Computed values

Within SevenNet-l3i5 (machine-learned potential), WNbS3Se (C2/m, #12) (remark: doubtful: it includes the strain energy of another functional's geometry) is found to have an E_f of -0.8 eV/atom.
MoReP2I2 (Pmc21, #26) was studied in optB86b-vdW, where its E_f equals -0.1 eV/atom.
W2S5O (I4/mmm, #139) was studied in DFT (r2SCAN), where its E_f equals -0.4 eV/atom.
Within SevenNet-0 (machine-learned potential), Sc2GaN3 (Immm) is found to have an E_f of -1.3 eV/atom.
Within vdW-DF-cx, MoWTa (Amm2, #38) (remark: doubtful: it includes the strain energy of another functional's geometry) is found to have an E_f of -0.1 eV/atom.
Pt2TaSc (Amm2, #38) was studied in DFT-PBE (remark: doubtful: it includes the strain energy of another functional's geometry), where its E_f equals -0.9 eV/atom.
InAlScYN4 (Pmm2, #25) was studied in PET-OMat-S+D3(BJ) (machine-learned potential), where its E_f equals -1.1 eV/atom.
GaTeCl (Pnnm, #58) was studied in PBE+D3 (remark: doubtful: it includes the strain energy of another functional's geometry), where its E_f equals -0.8 eV/atom.